Calculated properties

crystal & symmetry & functional & C13 [GPa] & C33 [GPa] & C44 [GPa] & Poisson's ratio (Voigt–Reuss–Hill average) & isotropic aggregate V_P [km s⁻¹] & polycrystalline transverse sound velocity [km s⁻¹] \\
\hline
Mg2AuGaSe4 & I-42m, #121 & DFT-PBEsol & 47.90 & 67.38 & 19.64 & 0.370 & 3.844 & 1.748 \\